Computed values

tetragonal FeRh$_{2}$Co (I$\bar{4}$m2, No. 119), point defect Vac$_{Co}^{0}$, 32-atom host supercell by PBEsol+DMFT → maximum dynamically screened moment of a d shell in the paramagnetic state 2.200 μB, instantaneous d-shell moment (maximum over sites) 2.606 μB
ZrMnGe2 (P4/nmm), (100) surface, 11.2 Å film by PBEsol+DMFT → maximum dynamically screened moment of a d shell in the paramagnetic state 3.466 μB, instantaneous d-shell moment (maximum over sites) 3.631 μB
rhombohedral Ru$_{2}$FeAl (R$\bar{3}$m, No. 166), point defect Co$_{Fe}$, substituted fraction x = 1/8 by PBEsol+DMFT → maximum dynamically screened moment of a d shell in the paramagnetic state 2.503 μB, instantaneous d-shell moment (maximum over sites) 2.765 μB
AgNi2GaF8 (Cmmm), neutral F vacancy (2-fold site), 24-atom cell by PBEsol+DMFT → maximum dynamically screened moment of a d shell in the paramagnetic state 1.946 μB, instantaneous d-shell moment (maximum over sites) 1.960 μB